According to DFT (r2SCAN), YSc₃GaN₅ [R3m] (at the lattice parameters of YSc₃InN₅) (remark: without LO-TO splitting) has an ω_max(Γ) of 619 1/cm.

At the optB88-vdW level, zinc-blende HfN (remark: without LO-TO splitting) shows an ω_max(Γ) of 497 1/cm.